First-principles data

formula; case; theory; remark; result
low-cristobalite SiO2 (101) facet terminated by single silanols at 4.9/nm²; "surface O atom (bonded to Si, and to Ga of the adsorbate; 0.3 Å below the adsorbate-free surface's top heavy atom) beside the adsorbed product of the step O-Ga(NMe2)2* + H → O-Ga(NMe2)(NMeCH2)* + H2 (earlier: Ga(NMe2)3 monomer binds at O-H and loses NMe2 as HNMe2), at a coverage of 0.61/nm²"; PBEsol ΔSCF on r2SCAN+rVV10 geometries; "its lab check passed, but had no case like this; the product may have lower forms"; "O 1s BE (vs. E_vac of the adsorbate-free surface, one-point calibration to experiment) 536.90 eV; O 1s CLS relative to the substrate component -1.04 eV"
aminated monoclinic HfO2(001) (bridging NH2: 3.8 nm⁻², bridging OH: 3.8 nm⁻²); O atom (bonded to 2 O) of intact adsorbed O3, at a coverage of 0.95/nm²; r2SCAN ΔSCF on r2SCAN+rVV10 geometries; "its lab check passed, but had no case like this; the surface is metastable, as it has a lower form; at best metastable, as a reacted form is lower; a bond of the surface opens; less sure, as electrons probably drifted into a level that the hole pulls down"; "O 1s BE (vs. E_vac of the adsorbate-free surface, one-point calibration to experiment) 538.71 eV; O 1s CLS relative to the substrate component 4.00 eV; final-state component of the O 1s CLS (referenced to the substrate line) 0.87 eV"